First-principles data

compound; case; method; remark; solution energy at the lowest site (from the free gas, negative if bound, median over 5 cells) [eV]
low-density amorphous SiO2 network; one Kr atom; rev-vdW-DF2 on r2SCAN+rVV10 geometries; "not checked against measurements; the glass is a bond-switching model"; -0.26